Calculated properties

* Mg2ZnO3 in I4/mmm, -1.6% uniaxial strain along [100]: SevenNet-0 (machine-learned potential) lowest optical phonon at the zone centre (negative if imaginary) 152.2 cm⁻¹
* rock salt indium arsenide in Fm3̄m, no. 225, biaxially strained by -0.8% in the (111) plane: DFT-PBEsol lowest optical phonon at the zone centre (negative if imaginary) 124.5 cm⁻¹
* cubic NbTa in Pm3̄m, no. 221: DFT-PBE formation energy 0.00 eV per atom
* Sn₃GeS₈, two-dimensional structure, +3% uniaxial strain along the shortest lattice vector, other dimensions fixed: DFT-PBE mean electron effective mass 0.43 electron masses
* monoclinic SnSi₅Ge₅C in Pm, no. 6, ε_[100] = +2%, uniaxial: GFN1-xTB (tight binding) density of states within about 0.4 eV of the Fermi level 0.153 states/eV per atom, energy relative to the unstrained cell 2.386 meV/atom, uniaxial stress, positive in tension 1.776 GPa
* PbSb2O6-type strontium metaantimonate, biaxially strained by -1.2% in the (0001) plane: DFT-PBE lowest optical phonon at the zone centre (negative if imaginary) 118.9 cm⁻¹, mean electronic relative permittivity 3.413, long-wavelength refractive index (mean over directions) 1.847, birefringence (extraordinary less ordinary index) -0.176
* orthorhombic Cu₂ZnTiS₄ in Pmn2₁, no. 31: DFT-r2SCAN formation energy -0.92 eV per atom
* MoS2, sheet, +1% biaxial strain in its plane: REBO (force field) lowest optical phonon at the zone centre (negative if imaginary) 281.9 cm⁻¹
* trigonal InAl₂N₃ in P3m1, no. 156, ε_[112̄0] = +3%, uniaxial: DFT (LDA) (remark: doubtful: it includes the strain energy of another functional's geometry) energy relative to the unstrained cell 14.52 meV/atom
* HfTaSe2Te2, sheet, +1% uniaxial strain along a shortest lattice vector: DFT-PBE density of states within about 0.2 eV of the Fermi level 0.467 states/eV per atom
* tetragonal SrTi₂ZrO₆ in P4/mmm, no. 123, P = 12 GPa: DFT-PBE (remark: doubtful) largest spin moment on one atom 0.000 μB
* tetragonal WReO₆ in P4/mmm, no. 123, P = 6 GPa: PET-MAD-S 1.6 (machine-learned potential) volume 13.1 Å³ per atom